TaWN2 (P-6m2), C substituting for N, 1 in 18 by PBEsol -> substitution energy 0.12 eV
luzonite Al0.25Ga0.75As (P-43m, cubic) by PBEsol+D3(BJ) -> formation energy -0.31 eV/atom
tetragonal CdAlGaS4 (I-4, tetragonal) by PBE (remark: doubtful: it includes the strain energy of another functional's geometry) -> energy of mixing from CdGa2S4 and CdAl2S4 in the I-4 structure 0.833 meV/atom
orthorhombic Li2Sr2CTe (Pmn21, orthorhombic) by PBE+D3(BJ) -> hole mass (harmonic mean over directions) 0.456 m_e
TiO2, (001) film, about 14 Å thick, with Se for the outermost O by HSE06 -> ionization potential 7.25 eV
LaCo2Ge (R-3m), (11-20) surface, 8.1 Å film by vdW-DF -> density of states within about 0.2 eV of the Fermi level 1.010 states/eV per atom
Heusler Ru2FeSn, (110) surface, 8.7 Å thick film by WC -> magnetic moment 0.90 μB/atom
trigonal HfTiVN3 (P3m1, trigonal), (11-20) surface, 4.6 Å thick film by PBE (remark: doubtful) -> work function 3.50 eV
cubic Hf3TaC4 (P-43m, cubic) by PBEsol -> volume 15.1 Å³/atom
orthorhombic Re2AlB2 (Cmmm, orthorhombic), neutral B vacancy defect, relative to the pure elements, supercell of 25 atoms by PET-MAD-S 1.6 (machine-learned potential) -> formation energy -0.85 eV
rhombohedral Sb2SSeTe (R3m, rhombohedral), atomically thin sheet, N = 2 layers by r2SCAN+D4 (remark: doubtful) -> ionization potential 5.98 eV
Al3GaAs4 (P-43m) by PBEsol -> shear modulus (Hill average) 40.17 GPa, Young's modulus (Hill average) 101.5 GPa, elastic constant C11 108.1 GPa, elastic constant C12 53.38 GPa, elastic constant C44 51.99 GPa